Calculations on MgZnO2 (Pmc21) with Hf on 6.25% of the Mg sites (1.3×10²¹ cm⁻³) (ordered alloy, periodic array of neutral dopants, at the undoped r2SCAN lattice, site symmetry m) with DFT-r2SCAN (remark: not checked against measurements) yield a mean NN distance d_NN of Hf of 1.962 Å, a shortest Hf nearest-neighbor distance of 1.960 Å, a longest first-neighbour distance around the hafnium atom of 1.966 Å, a magnitude of the Hf off-centring from the lattice site of 0.08 Å and an average bond length of the replaced host atom before doping of 1.964 Å.